Relaxed structures from a DFT study of the reaction O-H* + ZnEt2 → O-ZnEt* + C2H6 (first ligand exchange) on hydroxylated hexagonal La2O3(0001), with 10.0 OH per nm²

They can include metastable forms and reference structures, such as a clean host or a free molecule. Learned potentials proposed many of the starting structures, and made any amorphous part.

A slab (C2H16La36O60Zn), relaxed in r2SCAN+rVV10 with the first 45 atoms held:
115
Lattice="11.7859 0 0 -5.893 10.2069 0 0 0 30" pbc="T T F"
O 1.963 1.134 6
O 5.892 1.134 6
O 9.82 1.134 6
O -0.001 4.536 6
O 3.927 4.536 6
O 7.856 4.536 6
O -1.966 7.938 6
O 1.963 7.938 6
O 5.892 7.938 6
La -0.001 2.267 6.603
La 3.928 2.267 6.603
La 7.856 2.267 6.603
La -1.965 5.67 6.603
La 1.963 5.67 6.603
La 5.892 5.67 6.603
La -3.93 9.072 6.603
La -0.001 9.072 6.603
La 3.928 9.072 6.603
O 3.926 0 8.106
O 7.855 0 8.106
O 11.784 0 8.106
O 1.962 3.402 8.106
O 5.891 3.402 8.106
O 9.82 3.402 8.106
O -0.002 6.805 8.106
O 3.926 6.805 8.106
O 7.855 6.805 8.106
La 1.96 1.131 9.585
La 5.888 1.131 9.585
La 9.817 1.131 9.585
La -0.005 4.533 9.585
La 3.924 4.533 9.585
La 7.853 4.533 9.585
La -1.969 7.936 9.585
La 1.96 7.936 9.585
La 5.888 7.936 9.585
O -0.004 2.265 10.241
O 3.924 2.265 10.241
O 7.853 2.265 10.241
O -1.968 5.668 10.241
O 1.96 5.668 10.241
O 5.889 5.668 10.241
O -3.933 9.07 10.241
O -0.004 9.07 10.241
O 3.924 9.07 10.241
O 5.886 7.924 11.948
O 5.886 1.039 12.014
O 1.902 1.164 12.02
O 9.887 1.194 12.035
O 4.005 4.558 12.079
O 7.788 4.568 12.084
O -1.932 7.893 12.17
O 1.903 7.891 12.154
O -0.012 4.568 12.258
La 3.914 2.222 12.673
La 7.855 2.215 12.681
La -2.059 5.624 12.741
La 5.888 5.78 12.733
La -4.01 9.105 12.722
La -0.001 9.079 12.707
La 3.969 9.112 12.732
La 0.02 2.251 12.788
La 2.063 5.614 12.761
O 5.897 2.769 14.198
O 2.442 3.265 14.223
O 5.847 9.886 14.203
O 9.219 3.26 14.341
O -4.076 7.222 14.309
O 4.053 7.253 14.294
O 3.577 0.106 14.398
O 8.209 0.153 14.388
H 5.91 3.646 14.661
O -1.69 5.883 15.143
O 1.721 5.852 15.12
O -0.021 8.713 15.112
O -0.027 2.388 15.308
O 5.896 5.175 15.252
La 9.754 1.358 15.727
La 5.843 7.811 15.731
La -2.194 8.066 15.744
La 2.042 1.39 15.779
La 2.099 8.017 15.843
La 5.752 0.877 15.898
La 3.717 4.514 15.878
La 8.09 4.67 15.868
La 0.02 4.623 16.08
O 4.071 2.276 16.558
O 7.542 2.353 16.738
O -4.293 9.433 16.823
O 4.146 9.435 16.893
O 3.909 6.624 17.23
O -3.858 6.684 17.261
O -1.873 3.647 17.38
O 1.785 3.685 17.417
O 0.312 6.923 17.52
O -1.44 9.582 17.567
O 1.311 9.719 17.628
H 7.671 2.349 17.692
H -4.116 9.023 17.675
H 4.153 8.999 17.75
H 2.079 10.049 18.099
H -2.017 10.113 18.121
H 2.267 3.341 18.174
H 3.871 6.565 18.189
H -3.698 6.694 18.209
H -1.885 3.599 18.339
H 0.652 6.404 18.259
Zn -0.003 8.651 18.668
H -1.782 6.512 19.817
H -2.638 8.03 20.054
C -1.84 7.397 20.461
C -0.501 8.147 20.501
H 0.259 7.506 20.961
H -0.588 9.018 21.16
H -2.179 7.057 21.447
